Calculated properties

With HSE06+D3(BJ), we obtain for neutral selenium on the platinum site (site 2 of 5) in ordered PtS₀.₈Se₁.₂ [P3m1] (supercell size: 60 atoms) a calculated maximum bandgap in the neighbourhood of the Fermi energy of 0.337 eV and a calculated E_gap (HOMO-LUMO) of 0.337 eV.